DFT results

GGA-PBEsol gives the band of the O-H stretch of weakly hydrogen-bonded OH bonded to two Zn (the higher in wavenumber of 2 such; one mode per cell) at the reacting site before the step O-MoO2Cl* + H2O → O-MoO2(OH)* + HCl (earlier: MoO2Cl2 binds at O-H and loses Cl as HCl) on amorphous InGaZnO4 with 6.9 OH per nm² (1.2 nm² cell) (remark: not checked against measurements; one small patch, and a learned potential made the glass; rough, from few k-points) an in-plane infrared intensity I_x + I_y per cell of 120 km/mol.
GGA-PBEsol gives the band of the Si-N stretch of NH2 bonded to Si (mixed with the motion of the slab's own bonds; one mode per cell) at the reacting site before the step N-H* + B2H6 → N-B2H5* + H2 on NH2/NH-terminated β-Si3N4(0001) (6.0 NH2 nm⁻², 6.0 NH nm⁻²) (1.5 nm² cell) (remark: not checked against measurements) a per-cell infrared absorption intensity for light polarized normal to the surface of 13 km/mol.